crystal; system; functional; remark; result
single W atom on suspended single-layer 1H-MoS2 with one V_S in the top face; adsorbed from above; r2SCAN+rVV10; -; "QB(W) 0.55 e; W magnetic moment (Hirshfeld) 1.67 μB; total spin magnetic moment 2 μB; shortest W–Mo distance d_min 2.48 Å; shortest W–S distance d_min 2.74 Å"
Cl⁻ production by DEA to gas-phase InCl(PH3) with In(PH3) as the neutral fragment; -; CCSD(T)//ωB97X-D3(BJ); not checked against measurements; 0 K thermochemical threshold energy 0.96 eV